Computed values

At the ωB97M-V//ωB97X-D3(BJ) level, the gas-phase dissociation Ta(allyl)Cl4⁺ (rearranged) → Ta(allyl)Cl3 + Cl⁺ (remark: not checked against measurements) shows a dissociation energy at 0 K of 7.87 eV. According to r2SCAN+rVV10, hexagonal WSe$_2$ (No. 194) (2H polytype, in tension along [0001], other stresses relaxed) (remark: not checked against measurements) has an engineering tensile strain at the peak stress of 8.8 %. According to HSE06, Gd on Ge's site in GeSi3 (P-4m2) (an ordered alloy, with the pure elements as reservoirs) (remark: the guest's 4f shell is frozen; not checked against measurements) has a formation energy with Fermi level in mid gap of 2.40 eV, a most stable charge with Fermi level in mid gap of -1 e, a formation energy with Fermi level at valence band top (charge +1) of 2.28 eV, a formation energy with Fermi level at valence band top (charge 0) of 2.43 eV and a formation energy with Fermi level at valence band top (charge -1) of 2.86 eV. According to r2SCAN+rVV10, SiMe3(OEt) adsorbed on α-cristobalite SiO2(101) with 4.9 single silanols per nm² (coverage 0.61 per nm², intact) has a deformation energy of the surface of 0.11 eV, a deformation energy of the adsorbate of 0.03 eV, an interaction energy of the deformed adsorbate and surface of -1.01 eV and a nonlocal dispersion term of the adsorption energy of -0.35 eV. At the PBEsol ΔSCF on r2SCAN+rVV10 geometries level, a C atom (bonded to 2 H, C and Ru, and to Mo of the surface) of intact adsorbed RuCpEt(CO)2 on bare (110)-oriented molybdenum surface (coverage 0.89 per nm²) (remark: its lab check passed, but had no case like this) shows a core-level C 1s binding energy (from the Fermi level, calibrated to one measured line) of 284.17 eV. At the r2SCAN level, an In atom (bonded to 5 O at 2.08 to 2.18 Å) in reduced-density amorphous InGaZnO$_4$ (ρ = 4.75 g cm⁻³) (defect-free, quenched sample 8) (remark: such values missed their lab check, which had only other elements; a learned potential made the glass) shows a quadrupole coupling C_Q of ¹¹⁵In of -147 MHz and a field-gradient asymmetry η of 0.67. According to r2SCAN+rVV10, one Ne atom in hydrogenated amorphous SiC with 42 atomic percent hydrogen (simulated as Si$_{40}$C$_{44}$H$_{60}$) (at one cell's bottleneck, centred 1.71 Å from the nearest atom of the undisturbed glass, closest contact Ne to H 1.93 Å) (remark: not checked against measurements; the glass is a bond-switching model) has a barrier to permeation (highest point of the easiest path through the glass, relative to the free gas) of 0.46 eV, a barrier to diffusion (highest point of the easiest path through the glass, relative to the lowest site) of 0.56 eV and a zero-point correction to the barrier to permeation of 0.03 eV. At the r2SCAN+rVV10 level, the reaction SiH2(g) → SiH2* (addition to dangling bonds; one Si atom bonds to the bare site) at a bare Si atom on otherwise H-terminated 4H-SiC(11$\bar{2}$0) (a neighbouring C bears H, 1.07 nm² cell) (remark: not checked against measurements; a structure isn't fully relaxed) shows a reaction energy (from the separated reactants to the product) of -2.75 eV. According to r2SCAN+rVV10//rev-vdW-DF2, SiCl$_4$* on Si-terminated IrSi(011) (setting with b < a < c) (remark: the same calculation in rev-vdW-DF2 missed its lab check) has an adsorption energy (negative if bound) of -0.52 eV and a formation energy (against HCl(g), SiH4(g) and H2(g)) of -3.85 eV. According to transition-state theory on rev-vdW-DF2//r2SCAN+rVV10, the reaction [C5H7O2]* + Mo(MeCp)(CO)2(NO) → [C5H7O2]Mo(MeCp)(CO)(NO)* + CO (Mo(MeCp)(CO)2(NO) = dicarbonyl(methylcyclopentadienyl)(nitrosyl)molybdenum) at a full inhibitor layer of acetylacetone (enol) (bound by Hacac → C5H7O2* + ½ H2; 3.4 per nm²), less one molecule per cell, on clean (100)-oriented TiN surface (1.78 nm² cell, gas at 10 Pa) (remark: not checked against measurements; an unconfirmed saddle; with estimated vibrations) has a log10 of the rate constant of the reaction from the adsorbed state in s⁻¹ (250 °C) of -9.6. According to PW6B95-D3(BJ)//ωB97X-D3(BJ), an intermediate of the gas-phase ligand exchange ScCl3 + AlI3 → ScCl2I + AlClI2 (singlet, with both the old and the new bonds) (remark: not checked against measurements) has an enthalpy at 298 K relative to the separated reactants of -152.5 kJ/mol. According to PBEsol + Boltzmann transport with a constant mean free path, orthorhombic Sc$_3$Cu$_4$Ge$_4$ (No. 71) (r2SCAN structure, axes a < b < c) (remark: the same calculation in r2SCAN missed its lab check; a component's sign depends on the scattering that is assumed; so anisotropic that a polycrystal's value can lie far from the mean) has an ordinary weak-field Hall coefficient at 295 K (negative if electron-like) (field along a) of 9.73 ×10⁻¹⁰ m³/C, an ordinary weak-field Hall coefficient at 295 K (negative if electron-like) (field along b) of 3.60 ×10⁻¹⁰ m³/C, an ordinary weak-field Hall coefficient at 295 K (negative if electron-like) (field along c) of 12.0 ×10⁻¹⁰ m³/C and an ordinary weak-field Hall coefficient at 295 K (negative if electron-like) (averaged over directions) of 8.44 ×10⁻¹⁰ m³/C. At the r2SCAN ΔSCF on r2SCAN+rVV10 geometries level, a C atom (in C9H15Pt; bonded to 2 H and C, and to 2 Ru of the surface) of the adsorbed product of the step Pt(MeCp)Me3 → C9H15Pt* + H* (Pt(MeCp)Me3 dissociates at a C-H bond of the ring's methyl) on (0001) face of ruthenium with 25% of its hcp hollows filled by oxygen in a 2×2 superstructure (coverage 0.99 per nm²) (remark: its lab check passed, but had no case like this; the product may have lower forms) shows a core-level C 1s binding energy (from the Fermi level, calibrated to one measured line) of 283.92 eV. At the r2SCAN+rVV10 level, the band of the bend of NH bonded to two Si (mixed with the antisymmetric Si-N stretch of NH bonded to two Si; 6 modes per cell) on (10$\bar{1}$0) surface of β-Si$_3$N$_4$ bearing 4.5 NH$_2$ and 4.5 NH per square nanometer (1.3 nm² cell) (remark: such values missed their lab check in r2SCAN+rVV10) shows a harmonic wavenumber (intensity-weighted mean) of 1169 cm-1 and a harmonic wavenumber with D in place of H of 975 cm-1. According to r2SCAN, a Ga atom (with a share of the trapped electrons; neighbours O at 1.91, 2.02 and 2.04 Å; nearest metal Zn at 2.63 Å; 1.41 Å from the defect) at an O vacancy holding one H (charge -1; as H on metal; the missing O was bonded to 2 Ga and 1 Zn; nearest metals Ga at 1.4 Å, Zn at 1.5 Å, Ga at 2.1 Å, Zn at 3.1 Å and Ga at 3.3 Å) in gallium zinc oxide (amorphous, 2 Ga per 1 Zn) (remark: not checked against measurements; a learned potential made the glass; metals trap two of the electrons, and in HSE06 such forms are almost never as stable as charge +1; without the cell's charged background, about 0.2 eV higher per unit of positive charge; with the core hole its sign may differ) has an initial-state Ga 1s binding-energy shift (relative to its element's mean in the defect-free film) of -0.30 eV and an initial-state Ga 1s binding-energy shift (relative to the same atom without the defect) of -0.19 eV. At the rev-vdW-DF2 level, Ti in place of one N atom 4.8 Å below the N-terminated ε-TaN(10-11) surface (Ti relaxes off the site) (remark: metastable, as a structure with a displaced host atom lies over 1 eV lower) shows a height of Ti above the clean surface's top atoms of -4.32 Å, a displacement of Ti from the lattice site of 0.99 Å, a distance from Ti to the nearest Ta of 2.21 Å, a distance from Ti to the nearest N of 2.22 Å, a Bader charge of Ti of 0.43 e and a largest displacement of a host atom of 0.64 Å.